Computed values

Compound; Space group; Case; Method; Result; lab value
Bi2Al4O9; Pbam; neutral O vacancy (site 3 of 4), 30-atom cell; r2SCAN; "mean outward shift of the defect site's first shell of neighbours -0.042 Å; largest shift of a host atom 0.418 Å"; -
Y3Sc4N7; R3m; Al substituting for Y (site 3 of 3), 1 in 9; HSE06+D3(BJ); "calculated widest gap near the Fermi level 1.002 eV; calculated gap between filled and empty levels 1.002 eV"; -
PbCdSeTe; R3m; neutral Te-on-Cd antisite, 28-atom cell; r2SCAN; "mean outward shift of the defect site's first shell of neighbours 0.113 Å; largest shift of a host atom 0.152 Å"; -
N3 Ta1 W2; R32; with +2% equibiaxial strain applied parallel to (0001); revPBE; density of states within about 0.4 eV of the Fermi level 0.467 states/eV per atom; -
Cd1 Se3 Zn2; Imm2; (010)-oriented surface, 12.5 Å thick; PBE0@PBE; ionization potential 6.7 eV; -
VSn2S6; C2/m; sheet, 1 layer; PBE+D3(BJ); formation energy -0.5 eV/atom; -
Se2 Te3 Zn5; R3m; (11-20)-oriented surface, 6.4 Å thick; WC; ionization potential 5.4 eV; -
Ga1 In1 Se2; P3m1; two-dimensional crystal, thickness of 2 layers; PET-MAD-S 1.6+D3(BJ) (machine-learned potential); cleavage energy 0.3 J/m2; -
CsI; Fm-3m; (001) surface, 7.6 Å film; HSE06; ionization potential 6.2 eV; CsI (Pm-3m): ionisation energy 6.4 eV (photoemission threshold)
Al2Ga2CO4; Cc; -; PBEsol; energy of mixing from Al4CO4 and Ga4CO4 in the Cmc21 structure -10.81 meV/atom; -
Mo1 S4 Ti1; Cm; two-dimensional crystal, thickness of 2 layers; LDA; calculated band gap 0.0 eV; -
TaC; -; (001) film, about 9 Å thick, with Zr for the outermost Ta; PBEsol; density of states within about 0.2 eV of the Fermi level 0.245 states/eV per atom; -
rutile CrO2; P42/mnm; -; LDA; "density of states within about 0.2 eV of the Fermi level 0.252 states/eV per atom; spin polarisation near the Fermi level 100 %; largest spin moment on one atom 2.188 μB"; -
wurtzite CdSe; P63mc; (10-10)-oriented surface, 11.4 Å thick; r2SCAN; electron affinity 4.5 eV; CdSe (wurtzite, P63mc): electron affinity 4.95 eV (300 K)
Al1 B1 N2; -; thin (11-20)-oriented layer, thickness t ≈ 9 Å (ordered-cell indices); PBE0@PBE; calculated band gap 4.6 eV; -
Ru; -; (10-10)-oriented surface, 9.3 Å thick; PBEsol; density of states within about 0.2 eV of the Fermi level 1.275 states/eV per atom; -
SeS; P4/mmm; -; LDA; "density 4.927 g/cm³; mean distance to the nearest neighbour 2.610 Å; mean distance from S to its 6 nearest neighbours 2.656 Å; mean distance from Se to its 6 nearest neighbours 2.656 Å"; SeS (phase not stated): density 3.056 g/cm³ (273 K)
B2 C1 Te1; R3m; -; rev-vdW-DF2; "lattice constant a 3.076 Å; lattice constant c 18.36 Å; density 5.339 g/cm³; mean distance to the nearest neighbour 1.794 Å; mean spacing of the layers 6.120 Å"; -
TiPt2S2Se4; Cm; sheet, 2 layers; PBE+D3(BJ); calculated band gap 0.3 eV; -
Fe1 In2 Mn1 O6; P-6m2; -; PBE; "spin polarisation near the Fermi level -9.84 %; largest spin moment on one atom 3.942 μB"; -
orthorhombic tridymite (SiO2); C2221; (110) surface, 4.4 Å film; PBE; "mean distance to the nearest neighbour 1.638 Å; distance between the film's outermost nuclei 2.289 Å; shortest distance between two atoms 1.617 Å"; -
TaNbC; P3m1; -; r2SCAN; "lattice constant a 3.123 Å; lattice constant c 4.963 Å; density 11.32 g/cm³; mean distance to the nearest neighbour 2.192 Å; shortest distance between two atoms 2.187 Å"; -
cryolite-type Na3ScCl6; -; Zr_Sc, 1 of 4 replaced; PBE; "net spin moment of the cell 1 μB; largest spin moment on one atom 0.526 μB"; -
Te1 Zn1; -; (110)-oriented surface, 19.7 Å thick; PET-MAD-S 1.6+D3(BJ) (machine-learned potential); surface energy 0.5 J/m2; surface energy 0.56 J/m² ((110) face, fracture energy, fracture experiments)